First-principles data

Crystal	Symmetry	Functional	Result
Au2Ga9La3	Immm	r²SCAN	reflectance at 450 nm 60 %; reflectance at 550 nm 61 %; reflectance at 633 nm 62 %; reflectance at 650 nm 61 %
K7ZrP4	Pmn21	r²SCAN+rVV10	μ_Zr -0.05 Bohr magnetons
Co4GeMn3	I4/mmm	r²SCAN	absorption cross section per particle volume (C_abs/V) for a small sphere immersed in water, 400 to 700 nm 7.7 μm²/μm³; absorption cross section per particle volume (C_abs/V) for a small sphere immersed in water, 700 to 1350 nm 7.6 μm²/μm³
CdGa4Sb4Se	R3m	HSE	calculated band gap 0.80 eV